First-principles data

| Formula | System | Functional | Remark | Al incorporation energy with corundum as the source and monoclinic ZrO2 as the sink [eV per Al] |
|---|---|---|---|---|
| antipolar o-ZrO2 (001) film (Pbca, freestanding, 6 cation layers thick) | Miller indices referred to a 10.1 × 5.3 × 5.1 Å cell, clean surfaces, 2 Al substituting for Zr and 1 O vacancy per 53 Å² cell, dopants in the central layers | one-shot HSE06 on r2SCAN+rVV10 orbitals and geometries | not checked against measurements; the doped film is only metastable; includes a rearrangement of a face | 1.180 |